HSe$_{2}$Y [#11] by rVV10 -> hole effective mass (harmonic mean over directions) 0.531 m₀, Voigt–Reuss–Hill shear modulus 15.20 GPa, Hill-averaged Young's modulus 38.43 GPa, Poisson's ratio (Voigt–Reuss–Hill average) 0.264
Al$_{2}$Cu$_{2}$S$_{3}$Se [#5], substitutional Co impurity at the Cu site, on 1 of 8 sublattice sites by r2SCAN+rVV10 -> substitution energy E$_{sub}$ 0.63 eV
AsIn$_{7}$P$_{6}$ [#8], substitutional Sb impurity at the P site (site 6 of 6), with 5.56% antimony by GGA-PBEsol -> calculated largest energy gap near the Fermi level 0.336 eV, calculated HOMO-LUMO energy gap ΔE$_{HL}$ 0.336 eV
Ba2Au3Sn4As [P-4m2], neutral Au interstitial, 30-atom cell by SG4 -> electronic density of states near the Fermi level (within about 0.4 eV) 0.364 states/eV per atom
ZnCd4S3Se2 [Immm] by MACE-MPA-0 (machine-learned potential) -> highest Γ-point phonon frequency of the simulation cell 234.5 cm^-1
Sc3In3Ga2N8 [P2/m], neutral Sc vacancy (site 2 of 2), 32-atom cell, from the pure elements by HSE (remark: doubtful: it includes the strain energy of another functional's geometry) -> formation energy E$_{f}$ 9.41 eV
Bi2S2Te [R3m] by HSE06+D3 -> calculated bandgap energy 1.25 eV
PtRhScZn(110) slab [#216], 8.8 Å thick film by DFT-LDA -> electronic density of states near the Fermi level (within about 0.2 eV) 0.443 states/eV per atom
Co6BSn2 [Fm-3m], (111) surface, 17.2 Å film by HSE (remark: doubtful: it includes the strain energy of another functional's geometry) -> surface energy σ -1.66 J/m^2
CuSc$_{3}$ [#71], neutral vacant Sc site (14-fold site), 36-atom supercell by r²SCAN -> mean radial shift ⟨Δr⟩ of the defect's first neighbours (negative if inward) -0.021 Å, maximum atomic displacement in the host lattice 0.463 Å
Co$_{5}$IrSc$_{6}$(010) slab [#65], 13.1 Å thick film by r²SCAN (remark: doubtful) -> spin polarization near E$_{F}$ -15.81 %
Y2Te3 [Fddd], (001) surface, 12.9 Å film by r²SCAN -> electron affinity χ 3.80 eV
Ti2CoGa3 [P63/mmc] by DFT-LDA (remark: doubtful: it includes the strain energy of another functional's geometry) -> formation energy -0.46 eV atom⁻¹
PdPtTi$_{2}$ [#65], neutral interstitial O atom, 32-atom supercell by DFT-LDA -> electronic density of states near the Fermi level (within about 0.4 eV) 1.053 states/eV per atom
Al$_{2}$PSb [#8] by evGW0@r2SCAN -> calculated largest energy gap near the Fermi level 1.455 eV, calculated HOMO-LUMO energy gap ΔE$_{HL}$ 1.455 eV
Pd$_{5}$Rh(110) slab [#123], 5.8 Å thick film by HSE -> vacuum work function 5.12 eV
Ge$_{3}$Ni$_{5}$ [#193], substitutional Al impurity at the Ge site, on 1 of 12 sublattice sites by HSE -> substitution energy E$_{sub}$ -0.62 eV
FrNa2P [Pmmn], (100) surface, 7.4 Å film by GGA-PBEsol -> surface energy σ 0.40 J/m^2
HTaTe$_{2}$ [#160], neutral native H interstitial, 28-atom supercell by r2SCAN+D3(BJ) -> maximum atomic displacement in the host lattice 0.165 Å
Ba5Al6 [P-6m2], neutral Al-on-Ba antisite (14-fold site), 33-atom cell, Al-rich by r²SCAN -> formation energy E$_{f}$ 1.26 eV
GaIr$_{6}$Ru [#123] by GGA-PBEsol -> a-axis length 3.818 Å, cell length c 7.660 Å
TaFeB4 [P6/mmm], neutral Ta vacancy, 24-atom cell, from the pure elements by HSE (remark: doubtful: it includes the strain energy of another functional's geometry) -> formation energy E$_{f}$ 3.29 eV
NiSiP2 [P3m1] by GGA-PBEsol -> electronic density of states near the Fermi level (within about 0.4 eV) 0.366 states/eV per atom
BiCaCu(10$\bar{1}$0) slab [#189], 6.2 Å thick film by r²SCAN -> calculated bandgap energy 0.00 eV
Cl$_{6}$MgV$_{2}$ [#12] by HSE12 (remark: not the ground state; doubtful) -> electron effective mass m* 1.02 m₀
AlAs$_{3}$Ga$_{4}$P$_{2}$ [#44], substitutional Ge impurity at the As site (site 2 of 3), on 1 of 15 sublattice sites by HSE -> calculated largest energy gap near the Fermi level 1.771 eV, calculated HOMO-LUMO energy gap ΔE$_{HL}$ 0.000 eV
(10$\bar{1}$0)-oriented Rb$_{2}$LiTiCl$_{6}$ surface [P$\bar{3}$m1, #164], 18.1-Å-thick slab by HSE -> largest atomic spin magnetic moment 0.863 μ_B
cotunnite-type Cl$_{2}$Eu(010) slab, 6.6 Å thick film by r²SCAN -> surface energy σ 0.30 J/m^2
Ga$_{4}$In$_{4}$SSe$_{7}$ [#1], neutral S antisite on the Se site (site 1 of 7), 32-atom supercell by GW (G0W0@r2SCAN) -> calculated largest energy gap near the Fermi level 1.592 eV, calculated HOMO-LUMO energy gap ΔE$_{HL}$ 1.592 eV
Fe$_{2}$Mn$_{5}$Ni$_{3}$ [#65] by r²SCAN (remark: doubtful: this method may have relaxed the cell to another structure than the given one) -> electronic density of states near the Fermi level (within about 0.2 eV) 0.326 states/eV per atom, spin polarization near E$_{F}$ -10.65 %, Voigt–Reuss–Hill shear modulus 83.64 GPa, Hill-averaged Young's modulus 208.9 GPa, largest atomic spin magnetic moment 3.776 μ_B
Li$_{2}$NaRh$_{3}$S$_{6}$ [#148] by r²SCAN -> average volume per atom 16.5 A^3/atom
AlS$_{2}$Sn(11$\bar{2}$0) slab [#166], 3.5 Å thick film by HISS -> electronic density of states near the Fermi level (within about 0.2 eV) 0.125 states/eV per atom